Simulation summary

compound & symmetry & system & method & remark & result \\
\hline
Al2 Sr1 Y1 & Amm2 & - & LDA & - & ΔHf -0.3 eV per atom \\
Ba2 Cu1 O6 Te1 & I4/mmm & - & HSE06 & - & net spin moment 0.1 μB/atom \\
Cs1 Se1 Tl1 & P4/nmm & - & PBEsol & doubtful & static dielectric constant ε0 14 \\
Ru2 Si1 V1 & P4/mmm & - & r2SCAN & - & lowest zone-centre optic mode frequency (negative when imaginary) 143.8 cm-1 \\
Al1 F6 Li1 Rb2 & Fm-3m & - & HSE06 & - & calculated E_gap 10.0 eV \\
L12 FePd₃ & Pm-3m & under 10 GPa & r2SCAN+rVV10 & - & V/N 14 A^3/atom \\
B2 Ni1 Pt1 & Pmn2₁ & - & vdW-DF3-opt1 & - & V/N 10 A^3/atom \\
BiSbO4 & I41/a & - & PET-MAD-S 1.6 (machine-learned potential) & - & lowest zone-centre optic mode frequency (negative when imaginary) 68.56 cm-1 \\